Simulation summary

Task: estimate the r2SCAN+D3(BJ) result for stannite CuZn2InS4 (I-42m).
Answer: E<sub>f</sub> -0.86 eV/atom

Task: estimate the r2SCAN-L result for CaNb2Ir2 (I4/mmm).
Answer: volume per atom 20.8 Å^3/atom

Task: estimate the rVV10 result for TlPF6 (R-3m).
Answer: E<sub>f</sub> -2.52 eV/atom

Q: What does B3PW91 give for tetragonal Y<sub>2</sub>O<sub>2</sub>Te (I4/mmm, tetragonal) ((110) biaxial strain, ε<sub>∥</sub> = +1.6%, ε<sub>⊥</sub> = 0)?
A: The theoretical minimum direct energy gap is 3.442 eV.